formula & space group & case & theory & remark & result \\
\hline
NbTiO$_4$ & Cmmm & -2.25% uniaxial strain parallel to [100] & PET-MAD-S 1.6 (machine-learned potential) & - & energy relative to the unstrained cell 7.993 meV/atom; uniaxial stress, positive in tension -10.37 GPa \\
SnTiBa$_2$O$_6$ & Amm2 & +2% uniaxial strain parallel to [001] & PBE & - & energy relative to the unstrained cell 2.590 meV/atom; uniaxial stress, positive in tension 3.134 GPa \\
Mg$_2$SiGeO$_6$ & Cm & [010]–[100] shear strain: +1.12% & PBEsol & - & energy relative to the unstrained cell 0.080 meV/atom; shear stress 0.234 GPa \\
Sb$_4$GaVO$_{10}$ & Cm & (001) biaxial strain, ε$_∥$ = -2.4%, ε$_⊥$ = 0 & PET-OMat-S (machine-learned potential) & - & energy relative to the unstrained cell 6.415 meV/atom; mean in-plane stress, positive in tension -3.004 GPa \\
Zr$_4$SSe$_7$ & - & two-dimensional structure, ε$_{biax}$ = +1.5% in plane & PET-OMat-S (machine-learned potential) & - & energy relative to the unstrained cell 4.197 meV/atom; mean in-plane stress, positive in tension 1.060 N/m \\
Ga4AlAs3Sb2 & Cm & +1.6% biaxial strain in the (001) plane, other dimensions held & SevenNet-l3i5 (machine-learned potential) & - & energy relative to the unstrained cell 4.699 meV/atom; mean in-plane stress, positive in tension 1.732 GPa \\
V$_2$WNbO$_8$ & P2/m & -0.75% uniaxial strain parallel to [100] & MACE-MPA-0 (machine-learned potential) & doubtful: it relaxed to a cell whose proportions differ from the given one's by over 8% & energy relative to the unstrained cell 0.221 meV/atom; uniaxial stress, positive in tension -0.809 GPa \\
Co$_7$PtGe$_7$Si & Cm & (010) biaxial strain, ε$_∥$ = -3%, ε$_⊥$ = 0 & PBEsol & - & energy relative to the unstrained cell 33.31 meV/atom; mean in-plane stress, positive in tension -14.66 GPa \\
Ga$_3$InP$_4$ & Cm & (100) biaxial strain, ε$_∥$ = +3.6%, ε$_⊥$ = 0 & PBEsol & - & energy relative to the unstrained cell 30.09 meV/atom; mean in-plane stress, positive in tension 5.929 GPa \\
NbTi$_4$N$_5$ & C2/m & ε$_{biax}$ = +1% in the (010) plane & GFN1-xTB (tight binding) & - & energy relative to the unstrained cell 2.653 meV/atom; mean in-plane stress, positive in tension 4.258 GPa \\
Ta6GeSi & Pm-3 & +1% biaxial strain in the (110) plane, other dimensions held & SevenNet-0 (machine-learned potential) & - & energy relative to the unstrained cell 4.497 meV/atom; mean in-plane stress, positive in tension 4.145 GPa \\
Ga$_2$AsSb & Pmm2 & ε$_{biax}$ = -2% in the (001) plane & CHGNet 0.3.0 (machine-learned potential) & - & energy relative to the unstrained cell 1.707 meV/atom; mean in-plane stress, positive in tension -0.481 GPa \\
Ti3Pt & Pm-3n & +3% uniaxial strain along [111] & MEAM (force field) & - & energy relative to the unstrained cell 4.488 meV/atom; uniaxial stress, positive in tension 3.012 GPa \\
CuAu-ordered InGaP2 & P-4m2 & +2% biaxial strain in the (001) plane & PBE & - & energy relative to the unstrained cell 5.673 meV/atom; mean in-plane stress, positive in tension 1.941 GPa \\
BeLiAs & P4/nmm & ε$_{biax}$ = +2.25% in the (110) plane & PBE & - & energy relative to the unstrained cell 2.856 meV/atom; mean in-plane stress, positive in tension 1.374 GPa \\
Sc3InN4 & P4/mmm & -2% uniaxial strain along [100] & PET-MAD-S 1.6 (machine-learned potential) & - & energy relative to the unstrained cell 5.444 meV/atom; uniaxial stress, positive in tension -7.610 GPa \\